[r2SCAN] ThSe in Fm-3m, no spin: volumetric mass density = 9.84 g/cm^3, crystal binding energy relative to isolated atoms = 5.95 eV per atom, density of states at the Fermi energy = 0.718 per eV per atom; vs observed: ThSe (NaCl type, Fm-3m): density = 10.2 g/cm³ (X-ray density, X-ray diffraction)